Crystal; Space group; System; Method; Remark; top zone-centre optical mode [cm-1]
orthorhombic Co4IrNiAl2; #65; -; MACE-MPA-0 (machine-learned potential); without LO-TO splitting; 317
triclinic C10H10Cl2HgN6O2; #2; -; PET-OMAD-S+D3(BJ) (machine-learned potential); without LO-TO splitting; 3365
Ca3FeNb2O9; P-3m1; -; PET-OMat-S (machine-learned potential); without LO-TO splitting; 1053
monoclinic CsScH2P2O8; #14; +4.5% axial strain in the [100] direction; GGA-PBEsol; without LO-TO splitting; 3386
orthorhombic BaPbSn2O6; #25; -; SevenNet-l3i5 (machine-learned potential); without LO-TO splitting; 633
Hg2BeTe3; I4/mmm; -; MACE-MPA-0 (machine-learned potential); without LO-TO splitting; 349
tetragonal Co4IrNiAl6; #99; -; SevenNet-l3i5 (machine-learned potential); without LO-TO splitting; 383
orthorhombic FeGe2SeTe2; #71; -; PET-OMat-S (machine-learned potential); "not the ground state; without LO-TO splitting"; 160
hexagonal Hf2CBi; #194; -; optPBE-vdW; without LO-TO splitting; 552
tetragonal Ag2LiSbS4; #121; -; GGA-PBEsol; without LO-TO splitting; 343
orthorhombic B2PN; #38; -; rev-vdW-DF2; without LO-TO splitting; 1235
orthorhombic PbTa5Ge6; #65; -; PET-OMat-S (machine-learned potential); without LO-TO splitting; 271